Calculated properties

NiCuSn2 (P-3m1)
functional: SOGGA
volume: 17.2 Å³ per atom

SnPb4SeTe4 (C2/m), ε_[001] = -1%, uniaxial
functional: DFT-r2SCAN
volume: 33.1 Å³ per atom

ordered ZnS0.5Te0.5 (P-4m2)
functional: DFT-HSE06
calculated band gap: 1.87 eV
observed: ZnS0.5Te0.5 (alloy): band gap 2.36 eV

Cs3Ag3Sb2 (R-3m)
functional: DFT (LDA)
hole mass (harmonic mean over directions): 0.628 m_e

Ba2SrAs2 (P-3m1), biaxial ε_∥ = +0.75%, (0001) plane
functional: DFT-PBEsol
lowest optical phonon at the zone centre (negative if imaginary): 70.20 cm⁻¹

Hf4GaP (I422)
functional: DFT-HSE06
density of states within about 0.2 eV of the Fermi level: 0.339 states/eV per atom

MgCd2Zn3Se6 (P3m1)
functional: DFT-r2SCAN
hole mass (harmonic mean over directions): 0.403 m_e

MgIr2Sn2 (P-3m1), biaxial ε_∥ = +0.75%, (11-20) plane
functional: DFT-r2SCAN
volume: 18.9 Å³ per atom

Al2In2PAsSb2 (Fmm2)
functional: HSEsol
calculated smallest direct gap: 0.915 eV

Ag2CdGeS2Te2 (C2)
functional: SOGGA
remark: doubtful: the gap is so narrow that the bands may be inverted
mean electron effective mass: 0.07 electron masses

ordered RuTa0.5Nb0.5N2 (P3m1)
functional: SevenNet-l3i5 (machine-learned potential)
remark: doubtful: it relaxed to a cell whose proportions differ from the given one's by over 8%
lowest optical phonon at the zone centre (negative if imaginary): 32.21 cm⁻¹

Be3Zn3S5Se (P3m1), +2% biaxial strain in the (0001) plane
functional: PET-MAD-S 1.6 (machine-learned potential)
energy relative to the unstrained cell: 7.189 meV/atom
mean in-plane stress, positive in tension: 3.204 GPa

RbBC (P63/mmc)
functional: DFT-HSE06
calculated smallest direct gap: 1.125 eV

Ti2NbIn (Cmmm)
functional: r2SCAN+D3(BJ)
volume: 17.9 Å³ per atom

In6Al2Sb5As3 (Cm)
functional: DFT-r2SCAN
lowest optical phonon at the zone centre (negative if imaginary): 34.06 cm⁻¹

ZrNbMoRu (F-43m)
functional: DFT (LDA)
density of states within about 0.2 eV of the Fermi level: 0.755 states/eV per atom
mean Fermi velocity: 4.204 10⁵ m/s